Computed values

compound & space group & functional & result \\
\hline
Sc$_{2}$Rh$_{5}$P$_{2}$ & #123 & r²SCAN & interband part of Im ε(ω) at a photon energy of 0.5 eV 67; interband part of Im ε(ω) at a photon energy of 0.75 eV 46; interband part of Im ε(ω) at a photon energy of 1 eV 34; interband part of Im ε(ω) at a photon energy of 1.25 eV 34; interband part of Im ε(ω) at a photon energy of 1.5 eV 39; interband part of Im ε(ω) at a photon energy of 2 eV 24 \\
Cs2VSeS2 & C2/m & r²SCAN+rVV10 & d$_{NN}$(V–S) 2.14 Å; d$_{NN}$(V–Se) 2.28 Å; d$_{NN}$(Cs–S) 3.48 Å \\
Nb6RuIr5 & C2/m & r²SCAN & DOS at the Fermi level (SOC included) 0.86 per eV per atom; cohesive energy including spin-orbit coupling 6.86 eV atom⁻¹ \\
Tl2HfSi2O7 & P21/m & r²SCAN & E(VB) − E(VB−1) 0.00 eV \\
Mg$_{6}$PtGa & #139 & r²SCAN & color coordinate L* 93; CIELAB a* -2; CIELAB b* 4; CIE 1976 a,b chroma 4 \\
Cs$_{2}$BeH$_{4}$ & #62 & r²SCAN + spin-orbit coupling & spin splitting of the valence band 0.00 meV; VB spin-splitting coefficient α 0.00 eV Å; spin-splitting energy ΔE (CB) 0.00 meV; conduction-band spin-splitting constant α 0.00 eV Å \\
RuPdGa$_{2}$ & #123 & r²SCAN & n(Ru 4d) per atom summed over filled states 7.5; centroid of the occupied Ru 4d PDOS (E$_{F}$ = 0) -2.64 eV; n(Pd 4d) per atom summed over filled states 9.3; centroid of the occupied Pd 4d PDOS (E$_{F}$ = 0) -4.22 eV; n(Ga 4s) per atom summed over filled states 1.0; centroid of the occupied Ga 4s PDOS (E$_{F}$ = 0) -8.07 eV \\
Cs$_{4}$TlPu$_{3}$O$_{12}$ & #12 & r²SCAN & hole effective mass along a direction 8° from [101] 3.6 m₀; hole effective mass along a direction 2° from [10−1] 7.1 m₀; b-axis hole mass m$_{h}$,b 11 m₀ \\
CaBi$_{6}$O$_{4}$(AsO$_{4}$)$_{4}$ & #2 & r²SCAN & hole effective mass along a direction 14° from [101] 3.9 m₀; hole effective mass along a direction 11° from [110] 7.4 m₀; hole effective mass along a direction 10° from [1−1−1] 13 m₀ \\
ScNi$_{2}$Si$_{3}$ & #139 & r²SCAN & mean Bader charge on scandium atoms 1.63 e; mean Bader charge on nickel atoms -0.93 e; mean Bader charge on silicon atoms 0.08 e \\
Fe2Pd9Te & P4/mmm & r²SCAN & n(Te 5p) per atom summed over filled states 3.9; centroid of the occupied Te 5p PDOS (E$_{F}$ = 0) -5.14 eV \\
Ba$_{5}$GaRu$_{2}$O$_{11}$ & #62 & HSE06 & theoretical energy band gap 2.0 eV \\